Computed values

crystal, space group, system, method, remark, result, expt.
Ti7Ta8PtC16, P-1, -, r2SCAN meta-GGA, -, formation energy per atom -0.71 eV atom⁻¹, -
ordered GeSe0.875S0.125, P-1, -, "G₀W₀@r2SCAN, before the exciton", -, calculated G0W0 band gap without excitonic effects 1.60 eV, -
rhombohedral praseodymium aluminate, -, -, HSE06 hybrid DFT, 4f levels left out, calculated band-gap energy 5.42 eV, -
monoclinic Y2MoO6, -, Hf on the Y site, the study of a defect in HSE06 (with r2SCAN's lattice and size correction), -, "donor level below the CBM (HSE06) 0.71 eV; distance of the deepest charge transition level from the closer band edge, calculated with HSE06 0.71 eV", -
MgIn2N2, R-3m, -, r2SCAN+rVV10, -, formation energy per atom -0.40 eV atom⁻¹, -
CsScSe2, R-3m, -, r2SCAN+rVV10, -, formation energy per atom -1.86 eV atom⁻¹, -
Ca3Ag3Zn8(011) surface, Immm, -, r2SCAN+rVV10, -, workfunction 3.69 eV, -
ZnScGaO4, R3m, -, r2SCAN+rVV10, -, magnetic moment per atom 0.00 μB per atom, -
scheelite yttrium lithium fluoride, -, -, r2SCAN meta-GGA, -, rigidity modulus 34 GPa; E-modulus 90 GPa, "shear modulus 32 GPa, Young's modulus 76 GPa (laser rod material)"
BiHgO3, R3, -, HSE06 hybrid DFT, -, calculated band-gap energy 1.60 eV, -
SrAg2SiSe4, I-42m, -, r2SCAN+rVV10, -, atomic volume 24.6 Å³/atom, -
Y12Cu5Bi, Immm, (110) surface, r2SCAN meta-GGA, -, surface energy σ 0.96 J m⁻², -
TlPb2TaO6(100) surface, C2/m, -, "HSE06, as a correction to r2SCAN", from the mean of two faces 1.3 eV apart, electron affinity χ calculated with HSE06 2.90 eV; HSE06 ionization potential of the most stable surface 5.52 eV, -
Hf3Nb2Ga3(10-11) surface, P6_3/mcm, -, r2SCAN meta-GGA, -, workfunction 3.73 eV, -
miassite (Rh17S15), -, interstitial F, r2SCAN meta-GGA, -, interstitial fluorine binding energy 2.19 eV; effective volume of one added fluorine atom 4.8 Å3; change in total cell magnetisation on addition of one fluorine atom 0.00 μ_B, -
Na4Ni5O10, P-1, "neutral vacant Na site, Na-rich", r2SCAN+U, -, formation enthalpy 3.01 eV, -
ScInTe3, R3m, -, r2SCAN meta-GGA, -, formation energy per atom -0.94 eV atom⁻¹, -
Sr7In3O2, I4/mmm, -, r2SCAN meta-GGA, -, largest site-resolved magnetic moment 0.44 μ_B; saturation magnetization 0.00 T; magnitude of the spin polarization at the Fermi level 0.00 %; energy gain of the FM state over the most stable alternative spin configuration -30 meV per magnetic atom, -
NbRu15B24, P3m1, -, r2SCAN meta-GGA, -, volumetric mass density 8.21 g cm⁻³; energy above the convex hull of competing phases 41 meV atom⁻¹; E_coh 6.58 eV atom⁻¹; total density of states (TDOS) at EF 0.24 per eV per atom, -
CuPdS2, Pmna, -, r2SCAN meta-GGA, -, atomic volume 18.3 Å³/atom, -
Ti2In2N, R-3m, (0001) surface, "PET-MAD, on structures that it relaxed and DFT didn't", "on (0001), next to In", "Ea(H2O(g) dissociative adsorption, MLIP//MLIP) 0.87 eV; activation energy for H2O* dissociation (ML potential energies and geometries) 1.15 eV; MLIP transition-state energy for H2O dissociation on MLIP-relaxed structures 0.87 eV; E_ads(dissociated H2O, adjacent fragments, MLIP//MLIP) 0.08 eV", -
SrReN3, C2/c, -, r2SCAN meta-GGA, -, volumetric mass density 6.21 g cm⁻³; energy above the convex hull of competing phases 0 meV atom⁻¹; E_coh 5.43 eV atom⁻¹, -
ScTi2Sn, Cmcm, -, r2SCAN+rVV10, -, atomic volume 19.7 Å³/atom, -
Ho3CrO6(11-23) surface, R-3, -, r2SCAN+U, may be polar, surface energy σ 1.51 J m⁻², -